formula, symmetry, case, method, remark, result
CH₃C(O)CH₂O* + O* → CH₂C(O)CH₂O* + OH* step on the (111) surface of Cu, -, -, harmonic transition-state theory on optB88-vdW//rev-vdW-DF2, the same calculation in rev-vdW-DF2 missed its lab check on barriers, "log10 of the forward rate coefficient in s⁻¹ per surface site at 200 °C, for unit coverages of the reactants 9.1; log10 of the forward rate coefficient in s⁻¹ per surface site at 300 °C, for unit coverages of the reactants 9.5; log10 of the forward rate coefficient in s⁻¹ per surface site at 400 °C, for unit coverages of the reactants 9.8; common logarithm of the rate constant of the back reaction in s⁻¹ per site, at 300 °C and unit coverages 9.8"
Si2N2O, Cmc21, "B on Si's site, charge 0, spin 1/2, about C1 symmetry, nucleus: N with 1 B at 1.56 Å and 2 Si at 1.72 Å, 2.6 Å from the atom with the most spin", r2SCAN on HSE06 geometries, in a test radical the isotropic part was over 25% off the all-electron value, ¹⁴N isotropic hyperfine coupling constant 3.10 MHz; ¹⁴N anisotropic hyperfine constant b (A∥ = a + 2b) 3.90 MHz
the reaction Al(CH3)3Cl* + RuCl(CO)3* → Ru(CH3)Cl(CO)3* + Al(CH3)2Cl* on Al-terminated RuAl(100), -, -, RPBE//rev-vdW-DF2, this method puts whole depositions too far uphill; an adsorbate has partly split, reaction energy with each species adsorbed separately 0.35 eV
rutile-type TiO₂, -, "coherently strained (111) film, biaxial ε_∥ = +0.5%, C2/m symmetry", DFT (LDA), not checked against measurements, ΔE_strain relative to the unstrained structure 2.2 meV per formula unit; mean biaxial stress (negative if compressive) 2.2 GPa
a-GaZnO (Ga:Zn = 2:1), -, "O atom (bonded to 2 Ga and 2 Zn at 1.86 to 2.33 Å), quenched sample no. 1, free of defects", HSE06 on r2SCAN geometries, such values missed their lab check; a learned potential made the glass, ¹⁷O QCC (C_Q) -4.12 MHz
"Al-terminated C15 Al2La(111) with a flat, clean surface", -, "(La) subsurface layer 1.76 Å below the top layer as cut, p(1×1) cell", DFT-r2SCAN, -, "first-to-second-layer spacing relaxation, Δd_12 (contraction negative) -14.4 %"
gas-phase dissociative ionization e⁻ + MgCl(NHMe) → MgCl + NHMe⁺ (rearranged) + 2 e⁻, -, -, r2SCAN-D4//ωB97X-D3(BJ), not checked against measurements, 0 K thermochemical limit for the reaction 9.04 eV
a-In₂O₃, -, "O atom (bonded to 4 In at 2.17 to 2.22 Å), quenched sample no. 4, free of defects", HSE06 on r2SCAN geometries, such values missed their lab check; a learned potential made the glass, ¹⁷O QCC (C_Q) -2.20 MHz
cubic gold (Au), #225, "Ga_Au at the ISF on the (111) plane, with respect to the same site in the bulk", PBEsol on rescaled r2SCAN geometries (VASP), not checked against measurements, relative energy of the site with local hexagonal stacking at a distance of 1.2 Å from the middle of the fault -0.065 eV; relative energy of the site with local cubic stacking at a distance of 3.6 Å from the middle of the fault -0.033 eV
gas-phase dissociation ZrF4(NHMe2) → ZrF4 + HNMe2, -, -, PBE0-D3(BJ)//ωB97X-D3(BJ), not checked against measurements, BDE(0 K) 1.08 eV
dissociation of adsorbed CH₂NCH₂ into adsorbed CH₂NCH and an adsorbed H atom on Ni-terminated δ-Ni₂Si(100) (axes b < a < c), -, -, rev-vdW-DF2, not checked against measurements, reaction energy with each species adsorbed separately 0.42 eV
gas-phase reaction Al(CH3)2I → Al(CH3)I + CH3, -, -, RPBE//PBE0-D3(BJ), not checked against measurements, reaction enthalpy at 298 K 298.6 kJ mol⁻¹
a-GaZnO (Ga:Zn = 5:1), -, "O atom (neighbours Ga at 1.87 Å (which has 3 O), Ga at 1.89 Å (5 O), Ga at 1.89 Å (5 O); 2.86 Å from the defect) at an O vacancy holding one H (charge 0; as H on metal; the missing O was bonded to 2 Ga and 1 Zn; nearest metals Ga at 1.6 Å, Ga at 1.8 Å, Zn at 2.2 Å, Ga at 2.9 Å and Ga at 3.1 Å)", DFT-r2SCAN, not checked against measurements; a learned potential made the glass; it may ionize in a larger cell; this form is never the stable one in HSE06, ¹⁷O isotropic hyperfine coupling constant -61.2 MHz; principal ¹⁷O HFCC (smallest in magnitude) -48.0 MHz; intermediate-magnitude ¹⁷O A-tensor principal component -48.4 MHz; largest-magnitude ¹⁷O A-tensor principal component -87.2 MHz
Si (Fd-3m) with Ga on 1.85% of the Si sites (9.2×10²⁰ cm⁻³), -, "periodic array of neutral dopants, at the undoped r2SCAN lattice, site symmetry -43m", DFT-r2SCAN, not checked against measurements, mean Ga nearest-neighbour bond length 2.379 Å; off-centre displacement of gallium 0.00 Å; mean undoped-host bond length at the substitution site 2.357 Å
initially bare m-ZrO₂(1̄11) after adsorption of 6.8 HBr/nm², -, "removal of one surface atom as ZrBr4(g), 1.33 nm² surface cell", rev-vdW-DF2//r2SCAN+rVV10, "not checked against measurements; a rebuilt layer, which a real surface needn't reach; an upper bound", "E_removal (easiest site found, any ligands from the surface) 3.86 eV"
reaction AlCpI* → AlI* + (Cp)* on Al-terminated Al3Ta(110), -, -, harmonic transition-state theory on rev-vdW-DF2, this method missed its lab check on barriers, "log10(k_1/s⁻¹), forward step, T = 200 °C 5.9; log10(k_1/s⁻¹), forward step, T = 300 °C 7.1; log10(k_1/s⁻¹), forward step, T = 400 °C 7.9"
gas-phase protolysis Rh(CH2CHCH2)3 + HN(CH3)2 → Rh(CH2CHCH2)2(N(CH3)2) + CH3CHCH2, -, -, ωB97X-D3(BJ), -, internuclear separation of the reacting Rh–C bond in the first reactant 2.13 Å; first-reactant Mayer bond order for the Rh–C bond that undergoes reaction 1.77; Hirshfeld charge q_Rh in reactant 1 0.39 e; H–N interatomic distance for the bond undergoing reaction in the second reactant 1.01 Å; MBO of the reacting H–N bond in reactant 2 0.98
RuCl₂(CO)₃* → RuCl₂(CO)₂* + CO* on Ru/Si-terminated RuSi(110) with the CsCl structure, -, -, harmonic transition-state theory on r2SCAN+rVV10//rev-vdW-DF2, the same calculation in rev-vdW-DF2 missed its lab check on barriers, "log10(k_1/s⁻¹), forward step, T = 200 °C 7.4; log10(k_1/s⁻¹), forward step, T = 300 °C 8.4; log10(k_1/s⁻¹), forward step, T = 400 °C 9.0; common logarithm of the rate constant of the back reaction in s⁻¹ per site, at 300 °C and unit coverages 1.0; log10 of the fraction of gas-phase collisions with the surface that lead to reaction at 300 °C 0.0"
"CH3-terminated a-SiO₂ (a proxy for SiOCH, with Si-CH₃ and OH coverages of 2.8 and 1.4 nm⁻², respectively) holding the species formed in O-H* + WF₆ → O-WF₅* + HF", -, "H2 adsorbed, 1.45 nm² supercell", ωB97M-V//r2SCAN+rVV10, not checked against measurements; one patch of a glass that a learned potential made; the slab may have a lower form, molecular adsorption energy (negative if bound) -0.10 eV
α-aluminum fluoride, -, chromium incorporated on the aluminum sublattice, DD-RSH-CAM, this method missed its lab check, minimum stable charge q_min -1 e
aminated m-HfO₂(001) with 3.8 bridging NH₂/nm² and 3.8 bridging OH/nm², -, "reaction O-H* + SiMe3(NMe2) → O-SiMe3* + HNMe2 (SiMe3(NMe2) = (dimethylamino)trimethylsilane), cell footprint 1.06 nm², gas pressure set to 10 Pa", transition-state theory on r2SCAN+rVV10, this method missed its lab check on sticking probabilities; a lower path may exist; the slab has a lower form; with estimated vibrations, log10(A / s⁻¹) for the reaction from the adsorbed state at 250 °C 10.9; base-10 logarithm of the unimolecular rate constant from the adsorbed state in s⁻¹ at 250 °C -10.2
interstitial F in amorphous In-Ga-Zn oxide (In:Ga:Zn = 2:2:1), -, "at a site where it rests at charge -1 as a fluoride ion, with F bonded to Ga at 1.96 Å, Ga at 2.15 Å, Fermi level at the conduction band minimum, against ½F2", DD-PBE0, a learned potential made the glass; not checked against measurements; one site in one model, formation energy of the defect in the -1 charge state -3.22 eV
β-Si3N4(0001) with 6.0 NH2 and 6.0 NH per nm², -, "etch step (*N)2(*NH)Si(NH2) + HF(g) + HF(g) → (*N)2(*NH)SiF + HF(g) + NH3(g) (HF replacing NH2, with a second HF as the proton's relay), 1.50 nm² cell", r2SCAN+rVV10, -, ZPE correction to the reaction energy (separated reactants → separated products) 0.03 eV
gas-phase reaction Mo(CO)5(NCMe) → Mo(CO)4(NCMe) + CO, -, NCMe: acetonitrile, a collision-limit estimate on ωB97M-V//PBE0-D3(BJ), not checked against measurements, "log10 k_∞ (s⁻¹), upper bound, 200 °C 3.0; log10 k_∞ (s⁻¹), upper bound, 300 °C 5.8; log10 k_∞ (s⁻¹), upper bound, 400 °C 7.7"